First-principles data

At the r2SCAN ΔSCF on r2SCAN+rVV10 geometries level, a C atom (in C10H24MoN3; bonded to 3 H and C; one of 6 alike) of the adsorbed product of the step O-H* + Mo(NtBu)2(NMe2)2 → O-Mo(NtBu)2(NMe2)* + HNMe2 on (101) surface of α-cristobalite SiO2 with a single-silanol density of 4.9 nm⁻² (θ = 0.61 nm⁻²) (remark: not checked against measurements; the product may have lower forms) shows a core-level C 1s binding-energy shift (relative to C bonded to 3 H and C in gaseous Mo(NtBu)2(NMe2)2) of 0.07 eV, an initial-state part of the C 1s shift (relative to C bonded to 3 H and C in gaseous Mo(NtBu)2(NMe2)2) of 0.60 eV and a final-state (screening) part of the C 1s shift (relative to C bonded to 3 H and C in gaseous Mo(NtBu)2(NMe2)2) of -0.53 eV. According to r2SCAN on HSE06 geometries, Ti on Hf's site next to a vacancy of O in monoclinic HfO2 (P21/c) (charge +1, spin 1/2, on the O site with 3 Hf at a mean 2.08 Å, about C1 symmetry, nucleus: O with 1 Ti at 1.96 Å and 2 Hf at 2.09 to 2.15 Å, 1.96 Å from the atom with the most spin) has a ¹⁷O quadrupolar coupling constant C_Q of -1.28 MHz and a ∫(ρ↑ − ρ↓) dV over the atom's Voronoi cell of -0.002 electrons. According to r2SCAN-D4//ωB97X-D3(BJ), the gas-phase dissociation Rh(dmae)2 → Rh(dmae) + dmae (dmae: 2-dimethylaminoethoxo) (remark: not checked against measurements; a ground state's spin is unsure) has a BDE(0 K) of 4.81 eV. At the r²SCAN level, an O atom (bonded to 2 Ga and 1 Zn; 3.94 Å from the defect) at interstitial H (charge -1; as a hydroxyl; nearest metals Zn at 2.6 Å, In at 2.8 Å, In at 2.8 Å, Zn at 2.9 Å and Zn at 3.1 Å) in InGaZnO4 (amorphous, low density, 4.75 g/cm³) (remark: such values missed their lab check; a learned potential made the glass; it may ionize in a larger cell; metals trap two of the electrons, and in HSE06 such forms are almost never as stable as charge +1) shows a ¹⁷O quadrupole coupling C_Q (eQV_zz/h) of 5.69 MHz and a η (EFG) of 0.71. According to LAK + Boltzmann transport with a constant mean free path, ZrCo6Ge6 (P6/mmm) (r2SCAN structure) (remark: not checked against measurements) has a Δρ_⊥/ρ_0 (orbital, averaged over three axes, Bλ = 100 T·nm) of 1.7 %, a Δρ_⊥/ρ_0 (orbital, averaged over three axes, Bλ = 1000 T·nm) of 40 %, an orbital contribution to the longitudinal magnetoresistance at Bλ = 100 T nm, averaged over x, y and z of 0.63 % and an orbital contribution to the longitudinal magnetoresistance at Bλ = 1000 T nm, averaged over x, y and z of 14 %. According to r2SCAN+rVV10, the reaction [C5H7O2]* + Ru(tmm)(CO)3 → [C5H7O2]Ru(tmm)(CO)2* + CO (Ru(tmm)(CO)3 = tricarbonyl(trimethylenemethane)ruthenium) at a full inhibitor layer of acetylacetone (enol) (bound by Hacac + OH* → C5H7O2* + H2O; 2.8 per nm²) on model native oxide of Cu: Cu2O(100), bridging OH coverage 5.6 per nm² (slab cell with a surface area of 1.43 nm²) (remark: not checked against measurements) has an adsorbed-product state energy with respect to the isolated reactants of 0.99 eV. According to r2SCAN-D4//ωB97X-D3(BJ), gaseous Ni(acac)2 (name: bis(acetylacetonato)nickel) (remark: not checked against measurements; the double hybrid and the other functionals disagree; a ground state's spin is unsure) has an EA_vert of 0.63 eV and an EA_ad of 0.81 eV. At the rev-vdW-DF2//r2SCAN+rVV10 level, the reaction GeH3Cl(g) → GeH3* + Cl* (dissociative adsorption; the two halves go to facing atoms of two dimer rows) at whichever two nearby dimer atoms give the lowest path (bare Si and bare Si) on clean Si(001) 2×1 (lateral cell area of 2.36 nm²) (remark: r2SCAN+rVV10 missed its lab check on barriers; a state with two lone dangling bonds may have a lower, spin-polarized form; the saddle may be that of another motion) shows an activation energy from the adsorbed state of 0.03 eV, a transition state energy with respect to the isolated reactants of -0.57 eV, an activation energy of the reverse reaction of 1.49 eV and an energetic span δE, max(E_j − E_i) with state j after state i of 0.03 eV.